| crystal | symmetry | case | functional | remark | computed band gap [eV] |
|---|---|---|---|---|---|
| AlIn₄PSb₄ | R3m, No. 160 | - | r2SCAN+SOC | doubtful: so small a gap may close between the k-points | 0.06 |
| Zn₃Hg₃CdTe₇ | R3m, No. 160 | - | DFT-r2SCAN | - | 0.31 |
| TiNb4C4 | I4/m | -1% uniaxial strain along [110] | DFT-r2SCAN | - | 0.00 |
| barium bismuthate | P1̄, No. 2 | - | DFT-PBEsol | - | 0.00 |
| Ge₁₀SSeTe₈ | C2/m, No. 12 | - | DFT-HSE06 | - | 0.23 |
| Mo₃SnSe₃Te₅ | P3m1, No. 156 | - | HSEsol | - | 0.00 |
| Ba₂Sb₂O₇ | C2/m, No. 12 | constrained to the Ba₂As₂O₇ lattice | revTPSS | - | 2.68 |
| PtIrRuMo₃ | Amm2, No. 38 | +1.2% [001] uniaxial strain | DFT-r2SCAN | - | 0.00 |
| SnFe₂BaO₆ | P4/mmm, No. 123 | - | DFT-r2SCAN | - | 0.00 |
| WBi₆O₁₂ | R3̄, No. 148 | - | DFT-HSE06 | - | 3.49 |
| AlIrNbLi | P4̄2m, No. 111 | biaxially strained by -0.8% in the (100) plane | DFT-HSE06 | - | 0.00 |
| Ge₂Se₅ | C2/m, No. 12 | - | mTASK | - | 1.67 |